We ran SCAN on Co₂PtNi in C2/m (+1.2% equibiaxial strain in (001)) and found that its magnetic moment is 1.2 μB/atom.
When GeBi₃InSe₇ in P3m1 is calculated with DFT-r2SCAN (remark: doubtful), the electron effective mass is 0.18 m_e.
We ran PBE+U on V₄Al₆O₁₅ in P1 and found that its volume is 14 Å³/atom.
We ran PET-OMat-S (machine-learned potential) on Ge₂Si₃ in C2/m and found that its lowest optical phonon at the zone centre (negative if imaginary) is 87.09 cm⁻¹.
We ran DFT (LDA) on a sheet of MoTe2 and found that its lattice constant a is 3.455 Å, its mean distance to the nearest neighbour is 2.681 Å, its height between the outermost atoms is 3.583 Å, its shortest distance from Te to its first shell of neighbours is 2.681 Å and its longest distance from Te to its first shell of neighbours is 2.681 Å.
When L12 Ag₃Au is calculated with PET-OMAD-S (machine-learned potential), the lowest optical phonon at the zone centre (negative if imaginary) is 104.0 cm⁻¹.
When InS in Fm-3m (cell parameters taken from InSe) is calculated with MACE-MPA-0 (machine-learned potential), the shear modulus (Hill average) is 16.24 GPa, the Young's modulus (Hill average) is 43.09 GPa, the elastic constant C11 is 62.16 GPa, the elastic constant C12 is 31.07 GPa and the elastic constant C44 is 16.72 GPa.
When CuSbSe₂ in P3m1 is calculated with DFT (LDA), the density of states within about 0.2 eV of the Fermi level is 0.495 states/eV per atom and the mean Fermi velocity is 3.996 10⁵ m/s.
We ran DFT-PBE on SrBaZr2O6 in P4/mmm and found that its calculated band gap is 3.2 eV.
When Sr₂ZrPbO₆ in Amm2 is calculated with MACE-MPA-0 (machine-learned potential), the formation energy is -2.6 eV/atom.
When a sheet of HfSe2 is calculated with LDA (VWN), the calculated smallest direct gap is 1.363 eV.
We ran DFT-PBEsol on Fe₃B in Cmcm and found that its volume is 9 Å³/atom.
We ran PBE+D3(BJ) on PtS₂ in P-3m1 and found that its lattice constant a is 3.580 Å, its lattice constant c is 4.664 Å, its density is 8.317 g/cm³, its mean distance to the nearest neighbour is 2.392 Å and its shortest distance from Pt to another atom is 2.392 Å. As measured, it has a = 3.543, c = 5.039 Å (Cd(OH)2 type, 293 K, X-ray powder diffraction) and a density of 7.66 g/cm³ (298 K).
When NaLaHf2O6 in Fm-3m is calculated with DFT (LDA), the formation energy is -3.4 eV/atom.
We ran DFT-r2SCAN on Hf₈C₃N₃ in C2/m (+1% equibiaxial strain in (001)) and found that its longest distance from Hf to its first shell of neighbours is 2.336 Å and its strain normal to the (001) plane is -0.773 %.
We ran DFT-PBEsol on cubic perovskite BaTiO₃ (uniaxial strain ε = -1.2% along [111]) and found that its lattice constant a is 3.961 Å, its density is 6.231 g/cm³, its mean distance to the nearest neighbour is 2.142 Å, its shortest distance from Ti to its first shell of neighbours is 1.981 Å, its longest distance from Ti to its first shell of neighbours is 1.981 Å and its mean transverse strain is 0.267 %. Measurements on unstrained BaTiO3 (cubic perovskite, Pm-3m) find a = 4.012 Å (above 200 C). Measurements on unstrained BaTiO3 (cubic, Pm-3m) find a density of 6.02 g/cm³.